First-principles data

1. rhombohedral Ga8P3As5 in No. 160, point defect V_As× (site 3 of 5), 48-atom cell: HISS (remark: doubtful) net spin moment of the cell 0.500 μB, largest spin moment on one atom 0.054 μB
2. (100)-oriented double perovskite AuAgCs2Cl6 surface in No. 139, 10.8 Å film: DFT (PBEsol) surface energy 0.15 J/m²
3. hexagonal Ir3Mo in No. 194, point defect Mn_Mo, 1 in 6: DFT (PBEsol) lattice constant a 5.467 Å, lattice constant c 4.365 Å, mean distance from the doped site to its 12 nearest neighbours 2.717 Å, change in volume per atom -0.602 %
4. tetragonal InIr4Ti3 in No. 123, point defect V_Ti× (site 3 of 3), 32-atom cell: r2SCAN meta-GGA density of states within about 0.4 eV of the Fermi level 0.491 states/eV per atom
5. (100)-oriented tetragonal NiCs2Br5 surface in No. 107, 11.3 Å film: DFT (PBEsol) electron affinity 5.43 eV
6. monoclinic Zn4CdTe5 in No. 8: bond-order (force field) lowest optical phonon at the zone centre (negative if imaginary) 62.60 cm⁻¹
7. monoclinic ScSb3Se4Te2 in No. 6: r²SCAN+D3(BJ) volume 28.2 Å³ per atom
8. BaPt2CuGa4 in R-3m, neutral O interstitial, 32-atom cell: DFT (PBEsol) density of states within about 0.4 eV of the Fermi level 0.390 states/eV per atom
9. TiSe3 in P21/m: rev-vdW-DF2 density of states within about 0.4 eV of the Fermi level 0.248 states/eV per atom
10. monoclinic Cd2BeMgTe4 in No. 8: r²SCAN+rVV10 computed smallest direct gap 1.907 eV
11. paraelectric SbSI in No. 62, point defect V_I×, 24-atom cell, from the pure elements: HSE06+D3(BJ) (remark: doubtful: it includes the strain energy of another functional's geometry) formation energy 2.78 eV
12. rhombohedral Zn3BeTe3S in No. 160: r2SCAN meta-GGA longitudinal speed of sound in a polycrystal 4.351 km/s, transverse speed of sound in a polycrystal 2.434 km/s, elastic Debye temperature 277.9 K
13. rhombohedral Sc8C3O in No. 166, point defect In_Sc (next to 3 C), 1 in 16: TM (remark: doubtful: it includes the strain energy of another functional's geometry) substitution energy 1.47 eV
14. RuCrO4 in Cmmm, (100) surface, 12.6 Å film: r²SCAN+rVV10 (remark: doubtful) surface energy 1.84 J/m²
15. orthorhombic Zr2IBr5 in No. 38, point defect I_Br× (site 2 of 3), 32-atom cell, from the pure elements: DFT-LDA (remark: doubtful: it includes the strain energy of another functional's geometry) formation energy 0.50 eV
16. Al4PAs3 in P3m1, (11-20) surface, 6.0 Å film: HSE06 hybrid DFT computed band gap 1.75 eV
17. orthorhombic InLaO3, point defect Ga_In, 1 in 8: r2SCAN meta-GGA computed widest gap near the Fermi level 3.562 eV, computed gap between filled and empty levels 3.562 eV
18. HfTiMoSi6 in P2, neutral Mo-on-Hf antisite, 36-atom cell: r2SCAN meta-GGA mean outward shift of the defect site's first shell of neighbours -0.045 Å, largest shift of a host atom 0.069 Å
19. CaInAlS4 in Cmcm, neutral Ca-on-In antisite, 28-atom cell: r2SCAN meta-GGA (remark: doubtful) net spin moment of the cell 0.333 μB, largest spin moment on one atom 0.111 μB
20. hexagonal Al2CuTi6 in No. 189: r2SCAN meta-GGA elastic constant C33 207.3 GPa, elastic constant C44 79.48 GPa, Poisson's ratio (Hill average) 0.265, longitudinal speed of sound in a polycrystal 6.977 km/s, transverse speed of sound in a polycrystal 3.944 km/s, elastic Debye temperature 514.7 K
21. cubic AlCuNiZr in No. 216: HSE06 hybrid DFT density of states within about 0.4 eV of the Fermi level 0.323 states/eV per atom
22. tetragonal PtRh2Nb in No. 123, point defect Ti_Nb, 1 in 8: r2SCAN meta-GGA lattice constant a 3.923 Å, lattice constant c 3.832 Å, mean distance from the doped site to its 12 nearest neighbours 2.749 Å, change in volume per atom -0.463 %
23. LiMnO2 in Fddd, Pb substituting for Li, 1 in 8: PBEsol+U net spin moment of the cell 1 μB, largest spin moment on one atom 3.826 μB
24. tetragonal AlAg8 in No. 139: r2SCAN meta-GGA formation energy -0.02 eV per atom
25. tetragonal AgCuB2Se4 in No. 82: MACE-MPA-0 (machine-learned potential) shear modulus (Hill average) 24.96 GPa, Young's modulus (Hill average) 67.92 GPa, highest zone-centre vibration of the computed cell 502.2 cm⁻¹, Poisson's ratio (Hill average) 0.360, longitudinal speed of sound in a polycrystal 4.488 km/s, transverse speed of sound in a polycrystal 2.097 km/s
26. YAlSi2 in P-3m1, (10-11) surface, 6.7 Å film: MACE-MPA-0 (machine-learned potential) surface energy 1.33 J/m²
27. (010)-oriented orthorhombic GaPtSc surface in No. 62, 8.7 Å film: MVS density of states within about 0.2 eV of the Fermi level 0.467 states/eV per atom
28. GaAl5 in P-6m2, (11-20) surface, 8.5 Å film: MS0 computed band gap 0.00 eV
29. LiTaCoGa in F-43m: MACE-MPA-0 (machine-learned potential) lowest optical phonon at the zone centre (negative if imaginary) 174.8 cm⁻¹
30. monoclinic NiCoFeB3 in No. 8, point defect Cu_Ni (site 2 of 2), 1 in 6: r2SCAN meta-GGA (remark: doubtful) density of states within about 0.4 eV of the Fermi level 0.365 states/eV per atom
31. rhombohedral AlTa2C in No. 160: HSE06 hybrid DFT density of states within about 0.4 eV of the Fermi level 0.257 states/eV per atom
32. monoclinic AuLi5O4 in No. 12, point defect P_O, 1 in 16: optB88-vdW net spin moment of the cell 1 μB, largest spin moment on one atom 0.594 μB